{"formula": "Ti9Au2Si2C4N2", "sg": "R-3m", "xc": "r2SCAN meta-GGA", "mean atomic volume [Å3/atom]": 12.3}
{"formula": "Sc6Zr3Ti7N16", "sg": "R-3m", "case": "spin polarisation off", "xc": "r2SCAN meta-GGA", "mean atomic volume [Å3/atom]": 10.6}
{"formula": "CuTaO3", "sg": "C2/m", "xc": "r2SCAN meta-GGA", "mean atomic volume [Å3/atom]": 13.7}
{"formula": "Nb3GaSi5", "sg": "C2", "xc": "r2SCAN meta-GGA", "mean atomic volume [Å3/atom]": 14.9}
{"formula": "Mg8MoSn7Sb15Te", "sg": "P1", "xc": "r²SCAN+rVV10", "mean atomic volume [Å3/atom]": 34.0}
{"formula": "GaGeAsO6", "sg": "P312", "xc": "r²SCAN+rVV10", "mean atomic volume [Å3/atom]": 9.4}
{"formula": "Zr11WC12", "sg": "C2/m", "xc": "r2SCAN meta-GGA", "mean atomic volume [Å3/atom]": 12.8}
{"formula": "Hf5Pb2H4", "sg": "I4/mmm", "xc": "r2SCAN meta-GGA", "mean atomic volume [Å3/atom]": 16.6}